With transition-state theory on r2SCAN+rVV10, we obtain for the reaction HfCp(NMe2)3 → C11H22HfN3* + H* (by C-H scission; HfCp(NMe2)3 = (cyclopentadienyl)tris(dimethylamido)hafnium) at a full inhibitor layer of butanal (bound by butanal → C4H7O* + ½ H2; 4.0 per nm²), less one molecule per cell, on bare W(110) (1.48 nm² cell, gas at 10 Pa) (remark: not checked against measurements; other bonds change too; with estimated vibrations) a log10 kr (reverse reaction, kr in s⁻¹) at 250 °C of -2.8.

With transition-state theory on optB88-vdW//r2SCAN+rVV10, we obtain for the reaction Ru(C6H6)(chd·H)* + H2 → Ru(chd·H)(H2)* + C6H6 (with further changes of bonds) on methylated amorphous SiO2 (a model of SiOCH), with 2.8 Si-CH3 and 1.4 OH per nm², carrying the product of O-H* + Ru(C6H6)(chd) → O-Ru(C6H6)(chd·H)* (A = 1.45 nm², P = 10 Pa) (remark: not checked against measurements; a lower path may exist; one patch of a glass that a learned potential made; other bonds change too; the slab may have a lower form) a log10 kr (reverse reaction, kr in s⁻¹) at 250 °C of 7.8.

With transition-state theory on rev-vdW-DF2//r2SCAN+rVV10, we obtain for the reaction MoO2Cl2 → MoO2Cl* + Cl* at a full inhibitor layer of bis(dimethylamino)dimethylsilane (bound by SiMe2(NMe2)2 → SiC6H17N2* + ½ H2; 2.0 per nm²) on bare Mo(110) (1.54 nm² cell, gas at 10 Pa) (remark: not checked against measurements; from a constrained structure, not a true saddle; the inhibitors move aside, over an unknown barrier; the top may be a constrained point on the way into the layer; with estimated vibrations) a log10 kr (reverse reaction, kr in s⁻¹) at 400 °C of -12.7 and a log10 of the reactive sticking probability at 400 °C of 0.0.

With transition-state theory on optB88-vdW//r2SCAN+rVV10, we obtain for the reaction Hf(NMe2)4 → C8H23HfN4* + H* (by C-H scission; Hf(NMe2)4 = tetrakis(dimethylamido)hafnium) at a full inhibitor layer of ethanol (bound by EtOH → C2H5O* + ½ H2; 4.2 per nm²), less one molecule per cell, on bare Pt(111) (1.67 nm² cell, gas at 10 Pa) (remark: not checked against measurements; from a constrained structure, not a true saddle; with estimated vibrations) a log10 kr (reverse reaction, kr in s⁻¹) at 250 °C of 8.1 and a log10 of the reactive sticking probability at 250 °C of 0.0.

Calculations on the reaction [C2H3O2]* + AlMe3 → Me* + [C2H3O2]AlMe2* (AlMe3 = trimethylaluminium) at a full inhibitor layer of acetic acid (bound by AcOH → C2H3O2* + ½ H2; 7.6 per nm²) on clean (0001) surface of ruthenium (A = 1.57 nm², P = 10 Pa) with transition-state theory on rev-vdW-DF2//r2SCAN+rVV10 (remark: not checked against measurements; a chelated product may be lower; with estimated vibrations) yield a log10 kr (reverse reaction, kr in s⁻¹) at 250 °C of -4.7.

Calculations on the reaction Ru(dmbd)(CO)3 → Ru(dmbd)(CO)2* + CO* (Ru(dmbd)(CO)3 = tricarbonyl(2,3-dimethylbutadiene)ruthenium) at a full inhibitor layer of ethanol (bound by EtOH → C2H5O* + ½ H2; 6.7 per nm²), less one molecule per cell, on clean TiN(100) surface (A = 1.78 nm², P = 10 Pa) with transition-state theory on rev-vdW-DF2//r2SCAN+rVV10 (remark: not checked against measurements; with estimated vibrations) yield a log10 kr (reverse reaction, kr in s⁻¹) at 250 °C of 2.6.

Calculations on the reaction O-H* + WCl5 → O-WCl4* + HCl at a full inhibitor layer of acetylacetone (enol) (bound by Hacac + OH* → C5H7O2* + H2O; 3.6 per nm²), less one molecule per cell, on amorphous Al2O3 surface with an OH density of 7.2 nm⁻² (A = 1.11 nm², P = 10 Pa) with transition-state theory on optB88-vdW//r2SCAN+rVV10 (remark: not checked against measurements; a product has no bond to the surface, and might desorb; a surface atom is drawn up, over an unknown barrier; from a constrained structure, not a true saddle; one patch of a glass that a learned potential made; the slab has a lower form; the top may be a constrained point on the way into the layer; with estimated vibrations) yield a log10 kr (reverse reaction, kr in s⁻¹) at 400 °C of 2.8.

With transition-state theory on r2SCAN+rVV10, we obtain for the reaction RuO4 → RuO4* (between the inhibitors) at a full inhibitor layer of aniline (bound by aniline → C6H6N* + ½ H2; 5.4 per nm²), less one molecule per cell, on bare Cu(111) (1.48 nm² cell, gas at 10 Pa) (remark: not checked against measurements; from a constrained structure, not a true saddle; the top may be a constrained point on the way into the layer; with estimated vibrations) a log10 kr (reverse reaction, kr in s⁻¹) at 250 °C of -21.6 and a log10 of the reactive sticking probability at 250 °C of -6.5.